DFT results

We ran r2SCAN+rVV10 on the etch step F2(g) → F (on 1 O and 1 Zr) + F (on 1 Zr), with the surface's Zr-O parted (F2 breaking its F-F bond) on bare monoclinic ZrO2(-111) (1.33 nm² cell) and found that its E_HOMO − E_vac of the slab before reaction is -6.88 eV, its lowest unoccupied level of the slab relative to the vacuum level before reaction is -2.72 eV and its change Δp in the outward component of the cell's electric dipole moment from the starting surface to the final state with products adsorbed is -0.34 e Å.

We ran r2SCAN+rVV10 on the reaction O-H* + O-ZnCl* → (O)2Zn* + HCl (later ligand exchange; following O-H* + ZnCl2 → O-ZnCl* + HCl; the grafted Zn is bonded to one O and one OH of the surface) on hydroxylated wurtzite-phase ZnO(0001) surface, with 5.6 bridging OH per nm² (simulation cell of area 1.08 nm²) (remark: the polar slab has an unscreened field) and found that its E_HOMO − E_vac of the slab before the reaction step is -5.14 eV, its slab LUMO energy relative to vacuum before the reaction step is -3.56 eV, its top of the slab's occupied states referenced to vacuum after the step once any gaseous product has left is -5.18 eV and its position of the reacted slab's lowest empty electronic state relative to E_vac after release of any product gas is -3.76 eV.